| crystal | space group | system | method | remark | H adsorption energy (RPBE) [eV] |
|---|---|---|---|---|---|
| AgHg2AlTe4 | I-42m | (001) surface | RPBE | relaxed again to a volume 10% larger than its try's | 1.16 |